DFT results

We ran r2SCAN on BaBiRuO6 in P312 (at 300 K) and found that its lattice thermal conductivity is 3.7 W/(m K), its isotopically pure lattice thermal conductivity is 3.7 W/(m K), its lattice thermal conductivity in 100 nm grains is 2.8 W/(m K), its lattice thermal diffusivity is 1.8 mm²/s, its isochoric heat capacity is 2.02 MJ/(m³ K) and its heat capacity weighted anharmonic linewidth percent of frequency is 1.4.
We ran r2SCAN on Al1 Ca1 In1 S4 in No. 63 (at 300 K) and found that its lattice thermal conductivity (a) is 4.7 W/(m K), its lattice thermal conductivity (b) is 3.1 W/(m K) and its lattice thermal conductivity (c) is 6.9 W/(m K).
We ran r2SCAN+U on Mn2 O4 Si1 in No. 62 (at 300 K) and found that its lattice thermal conductivity is 3.9 W/(m K), its isotopically pure lattice thermal conductivity is 3.9 W/(m K), its lattice thermal conductivity in 100 nm grains is 2.9 W/(m K), its lattice thermal diffusivity is 1.5 mm²/s, its isochoric heat capacity is 2.60 MJ/(m³ K) and its heat capacity weighted anharmonic linewidth percent of frequency is 3.0.
We ran r2SCAN+U on Mn1 O6 Ta2 in No. 136 (at 300 K) and found that its lattice thermal conductivity is 6.5 W/(m K), its isotopically pure lattice thermal conductivity is 6.5 W/(m K), its lattice thermal conductivity in 100 nm grains is 4.7 W/(m K), its lattice thermal diffusivity is 2.4 mm²/s, its isochoric heat capacity is 2.69 MJ/(m³ K) and its heat capacity weighted anharmonic linewidth percent of frequency is 3.0.
We ran r2SCAN on Mg1 O6 Pt1 Te1 in No. 102 (at 600 K) and found that its lattice thermal conductivity (a) is 10 W/(m K), its lattice thermal conductivity (b) is 10 W/(m K) and its lattice thermal conductivity (c) is 14 W/(m K).
When Ga1 O1 in No. 92 (at 300 K) is calculated with r2SCAN, the lattice thermal conductivity is 9.0 W/(m K), the isotopically pure lattice thermal conductivity is 9.0 W/(m K), the lattice thermal conductivity in 100 nm grains is 4.9 W/(m K), the lattice thermal diffusivity is 4.5 mm²/s, the isochoric heat capacity is 2.01 MJ/(m³ K) and the heat capacity weighted anharmonic linewidth percent of frequency is 1.7.
When Al4 Mn1 Se8 Zn1 in No. 5 (at 300 K) is calculated with r2SCAN, the lattice thermal conductivity (a) is 6.4 W/(m K), the lattice thermal conductivity (b) is 8.0 W/(m K) and the lattice thermal conductivity (c) is 6.2 W/(m K).
When S3 Tb2 in No. 62 (at 300 K) is calculated with r2SCAN, the lattice thermal conductivity (a) is 2.1 W/(m K), the lattice thermal conductivity (b) is 4.0 W/(m K) and the lattice thermal conductivity (c) is 1.7 W/(m K).
We ran r2SCAN on O3-NaScO₂ in No. 166 (at 300 K) and found that its lattice thermal conductivity (a) is 15 W/(m K), its lattice thermal conductivity (b) is 15 W/(m K) and its lattice thermal conductivity (c) is 6.9 W/(m K).
We ran r2SCAN on MgSnTeO6 in P-31c (at 300 K) and found that its lattice thermal conductivity (a) is 20 W/(m K), its lattice thermal conductivity (b) is 20 W/(m K) and its lattice thermal conductivity (c) is 25 W/(m K).
We ran r2SCAN+rVV10 on Cu1 Ga1 Ge1 Te4 in No. 82 (at 600 K) and found that its lattice thermal conductivity is 2.3 W/(m K), its isotopically pure lattice thermal conductivity is 2.4 W/(m K), its lattice thermal conductivity in 100 nm grains is 1.7 W/(m K), its lattice thermal diffusivity is 1.7 mm²/s, its isochoric heat capacity is 1.42 MJ/(m³ K) and its heat capacity weighted anharmonic linewidth percent of frequency is 4.1.
We ran r2SCAN on As4 Si1 Sn1 Zn2 in No. 121 (at 300 K) and found that its lattice thermal conductivity (a) is 18 W/(m K), its lattice thermal conductivity (b) is 18 W/(m K) and its lattice thermal conductivity (c) is 15 W/(m K).